First-principles data

formula & symmetry & case & theory & remark & result \\
\hline
Rb₅RhSeO₂ & #123 & neutral rubidium vacancy defect (13-fold site), relative to the pure elements, supercell of 36 atoms & LDA & doubtful: it includes the strain energy of another functional's geometry & E_f 1.64 eV \\
TlAsTe₂(112̄0) surface & #160 & t_film = 10.4 Å & optB88-vdW & - & calculated smallest direct gap 1.003 eV \\
In₂Te(001) surface & #12 & t_film = 12.4 Å & mBEEF & - & density of states N(E) averaged over approximately EF ± 0.2 eV 0.234 states/eV per atom \\
Ga₂Al₃BAs₆ & #8 & neutral boron vacancy defect, relative to the pure elements, supercell of 72 atoms & r2SCAN & - & E_f 1.47 eV \\
D019 Fe₃Ga & #194 & substitutional palladium on the iron site, substituted fraction x = 1/18 & r2SCAN & - & a-axis length 5.185 angstrom; unit-cell edge length c 4.248 angstrom; mean distance between the dopant and its 12 nearest neighbours 2.634 angstrom; ΔV_atom/V_atom 1.912 % \\
Ba2Ti5O9 & P4/mmm & neutral Ti vacancy (6-fold site), 32-atom cell & LDA & - & density of states N(E) averaged over approximately EF ± 0.4 eV 0.344 states/eV per atom \\
InSbSSe₂ & - & neutral selenium vacancy defect (next to 3 Sb) in a sheet, simulation box of 35 atoms & HSE06 & doubtful & E_vac − E_CBM 4.28 eV \\
Hg₈SeTe₇ & #111 & substitutional bismuth on the tellurium site (site 2 of 4), substituted fraction x = 1/14 & LDA & doubtful: it includes the strain energy of another functional's geometry & ΔE_sub 1.01 eV \\
Al₂CO & #122 & - & r2SCAN & - & calculated widest gap in the density of states around EF 2.299 eV; calculated E_LUMO − E_HOMO 2.299 eV \\
CuGaGe & F-43m & (110) surface, 10.2 Å film & HISS+SOC & doubtful: it includes the strain energy of another functional's geometry & surface formation energy 0.84 J/m^2 \\
Au2GaSn2 & Cmc21 & - & r2SCAN & - & a-axis length 4.285 angstrom; b-axis lattice constant 13.06 angstrom; unit-cell edge length c 8.601 angstrom \\
LaCe₃In₂Ge₄ & #38 & - & PBEsol & - & density of states N(E) averaged over approximately EF ± 0.4 eV 2.712 states/eV per atom; spin polarization near the Fermi level 44.45 %; isotropic shear modulus μ (Hill approximation) 41.60 GPa; Hill Young's modulus EH 104.2 GPa; maximum zone-centre phonon frequency ω_max of the modelled cell 214.9 1/cm; maximum spin magnetic moment on a single atom 0.555 μB \\